With r2SCAN meta-GGA, we obtain for the (001) surface of coesite (SiO2) (C2/c) (remark: may be polar) a surface energy of 2.22 J/m2. When SiO2 (amorphous) is measured, the mean surface energy is 0.259 J/m² (296 K, surface enthalpy, dried precipitated silica gel, heat of solution calorimetry).
Calculations on triclinic nickel metavanadate with Boltzmann equation in r2SCAN+U yield a coherence fraction κ_C/κ_L at 300 K (r2SCAN+U, BTE) of 9.00 % and an average frequency-normalised phonon broadening at 300 K at the r2SCAN+U level of 1.7 %.
With r2SCAN+U, we obtain for KDyCu6O8 (Pm-3) (remark: 4f moments left out) a largest site-resolved magnetic moment of 0.59 μ_B, a saturation magnetization of 0.00 T and a ferromagnetic stabilization energy relative to the lowest competing magnetic order of -67 meV per magnetic atom.
Calculations on TiNb2C3 (C2/m) with GGA-PBEsol yield a K_0 of 303 GPa.